Computed values

Q: What does PBE+D3(BJ) give for a two-dimensional structure of ordered Sb2Se1.5Te1.5 (Cm) (2 layers) (remark: doubtful)?
A: The ionization energy is 5.17 eV.

Task: estimate the HSE06 result for the (100) ordered Zr0.5Ti0.5O2 surface (I-4m2) (3.9 Å film).
Answer: ionization energy 8.25 eV

Q: What does LDA give for a two-dimensional structure of MnBi2S2Te2 (R3m) (1 layer) (remark: doubtful)?
A: The ionization energy is 4.39 eV.

Task: estimate the PBEsol result for the (110) vacancy-ordered double perovskite Cs2SnCl6 surface (11.0 Å film).
Answer: ionization energy 7.13 eV

Task: estimate the HSE06 result for a selenium substitutional on chlorine in a sheet of CrOCl (25% Se) (remark: doubtful).
Answer: ionization energy 6.82 eV

Q: What does PBE+D3(BJ) give for the (110) ordered In0.5Ga0.5P surface (Pmn21) (7.1 Å film)?
A: The ionization energy is 4.38 eV.

Task: estimate the PBE+D3(BJ) result for a sheet of ZnAl2P2I2 (Fmm2) (1 layer) (remark: doubtful).
Answer: ionization energy 4.90 eV

Q: What does PW91 give for the (11-20) surface of Al2PAs (R3m) (5.9 Å film)?
A: The ionization energy is 5.34 eV.

Task: estimate the PBE result for the (11-20) ordered Mg0.5Zn0.5Se surface (P3m1) (6.2 Å film).
Answer: ionization energy 5.96 eV

Task: estimate the revPBE result for the (110) surface of rock-salt ScN (Fm-3m) (9.5 Å film).
Answer: ionization energy 2.79 eV

Q: What does HSE03 give for a two-dimensional structure of Y2Se3 (R-3m) (1 layer)?
A: The ionization energy is 7.17 eV.

Q: What does TPSS give for a sheet of SnSb2Te4 (R-3m) (1 layer)?
A: The ionization energy is 4.89 eV.

Task: estimate the PBE result for the (100) o-HfO2 surface (Pca21) (10.5 Å film).
Answer: ionization energy 7.03 eV

Q: What does PBE+D3(BJ) give for the (010) surface of GaAl2N3 (Imm2) (18.7 Å film)?
A: The ionization energy is 5.66 eV.

Task: estimate the optB86b-vdW result for the (11-20) CsLuS2 surface (R-3m) (7.9 Å film).
Answer: ionization energy 4.35 eV

Task: estimate the HSE06@PBE result for the (110) 3C-SiC surface (F-43m) (12.3 Å film, hydrogen-capped).
Answer: ionization energy 5.68 eV